Task: estimate the DD-RSH-CAM result for chromium at an interstitial site (Cr$_\text{i}$) in 2H-molybdenum disulphide (space group P6$_{3}$/mmc) (remark: a lower state may be missing; a further charge may be stable; this method missed its lab check).
Answer: highest stable charge 2 e and lowest stable charge 0.00 e

Task: estimate the r2SCAN+rVV10 with HSE06 band edges result for boron at the selenium position (B$_\text{Se}$) in antimonselite (antimony triselenide) (4c Wyckoff site, 5 Sb neighbors, mean distance 3.00 Å) (remark: a lower state may be missing).
Answer: highest stable charge 5 e

Task: estimate the DD-RSH-CAM result for scandium at the germanium position (Sc$_\text{Ge}$) in cristobalite-like germanium diselenide (space group I$\bar{4}$2d) (remark: this method missed its lab check).
Answer: highest stable charge 1 e and lowest stable charge -1 e

Task: estimate the DD-RSH-CAM result for palladium at the cadmium position (Pd$_\text{Cd}$) in cubic cadmium sulphide (space group F$\bar{4}$3m).
Answer: highest stable charge 2 e and lowest stable charge -1 e

Task: estimate the DD-RSH-CAM result for K on In's site in InAlP2 (space group P-4m2) (remark: a charge may not be stable; a further charge may be stable).
Answer: highest stable charge 1 e

Q: What does DD-RSH-CAM give for carbon at an interstitial site (C$_\text{i}$) in zinc-blende ZnS (space group F$\bar{4}$3m) (remark: a lower state may be missing; a charge may not be stable; this method missed its lab check)?
A: The highest stable charge is 4 e.

Task: estimate the r2SCAN+rVV10 with HSE06 band edges result for calcium at the arsenic position (Ca$_\text{As}$) in alpha-arsenic tritelluride (at the 4i position with 3 Te nearest neighbours at 2.67 Å on average) (remark: a charge may not be stable; a further charge may be stable; this method missed its lab check).
Answer: highest stable charge 1 e and lowest stable charge -1 e

Q: What does r2SCAN with HSE06 band edges give for palladium at the zirconium position (Pd$_\text{Zr}$) in ordered Hf$_{0.5}$Zr$_{0.5}$O$_{2}$ (space group P2$_{1}$) (alloy with ordered site occupancies) (remark: the carriers may be the host's own; a charge may not be stable; a further charge may be stable)?
A: The highest stable charge is 3 e.

Q: What does r2SCAN with HSE06 band edges give for silver at an interstitial site (Ag$_\text{i}$) in ordered ZnSe$_{0.25}$S$_{0.75}$ (space group P$\bar{4}$3m) (alloy with ordered site occupancies) (remark: a lower state may be missing; a further charge may be stable)?
A: The highest stable charge is 1 e and the lowest stable charge is -1 e.

Q: What does DFT-HSE06 give for hafnium at the antimony position (Hf$_\text{Sb}$) in BiSbTe$_{3}$ (space group P2/m) (alloy with ordered site occupancies) (remark: a further charge may be stable; this method missed its lab check)?
A: The highest stable charge is 1 e and the lowest stable charge is 0.00 e.

Task: estimate the r2SCAN with HSE06 band edges result for lead at the aluminum position (Pb$_\text{Al}$) in Al$_{7}$BN$_{8}$ (space group Cm) (ordered alloy, Wyckoff position 4b, coordinated by 4 N at an average distance of 1.90 Å) (remark: this method missed its lab check).
Answer: highest stable charge 1 e and lowest stable charge -1 e

Task: estimate the DD-RSH-CAM result for iridium at the titanium position (Ir$_\text{Ti}$) in tetragonal PTO (space group P4mm).
Answer: highest stable charge 2 e